formula & symmetry & case & method & result \\
\hline
(010) NbFeP surface & Pnma, orthorhombic & 7.1 Å slab & DFT-LDA & work function 4.67 eV \\
(010) Pb3CdSeTe3 surface & Cm, monoclinic & 6.6 Å slab & HISS & E_vac − E_CBM 4.09 eV \\
Mn2Al5Cd7 & C2 & - & r²SCAN & theoretical energy gap 0.00 eV \\
Zr5Te6 & P-3m1, trigonal & La on the Zr site (site 1 of 4), on 1 of 15 sublattice sites & GGA-PBEsol & average DOS within approximately ±0.4 eV of the Fermi level 0.624 states/eV per atom \\